[DFT (PBEsol)] ScZnIn2 (#63), (001)-oriented surface, film 5.0 angstroms in thickness (remark: doubtful): average DOS within approximately ±0.2 eV of the Fermi level = 0.737 states/eV per atom
[TM] Pd3AgCu2 (P-3m1), (10-10) surface, 9.4 Å film: average DOS within approximately ±0.2 eV of the Fermi level = 0.602 states/eV per atom
[HSE06 hybrid DFT] Cr3B2 (P4/mbm): average DOS within approximately ±0.2 eV of the Fermi level = 0.493 states/eV per atom
[DFT (PBEsol)] BaFeP (#129), (100)-oriented surface, film 17.1 angstroms in thickness: average DOS within approximately ±0.2 eV of the Fermi level = 0.906 states/eV per atom
[HSE06 hybrid DFT] BaAg3Sn (I4mm), (100) surface, 9.9 Å film: average DOS within approximately ±0.2 eV of the Fermi level = 0.470 states/eV per atom
[DFT (PBEsol)] WHg2TlF6 (Immm), (001) surface, 9.7 Å film: average DOS within approximately ±0.2 eV of the Fermi level = 1.556 states/eV per atom
[r2SCAN+SOC] Pt8Sb (#139): average DOS within approximately ±0.2 eV of the Fermi level = 0.942 states/eV per atom
[r2SCAN+D3(BJ)-ATM] Ba3Mg4La (#123), (110)-oriented surface, film 5.9 angstroms in thickness: average DOS within approximately ±0.2 eV of the Fermi level = 1.248 states/eV per atom